Simulation summary

rev-vdW-DF2 run on Pt on PtSi(011) (b < a < c), Si-terminated and precovered with 10.1 Si adatoms/nm², 1.58 nm² cell (remark: the surface itself rearranges) finished: d(Pt_ads–Si_surf), shortest = 2.32 Å, shortest platinum-platinum bond from adsorbate to surface = 2.82 Å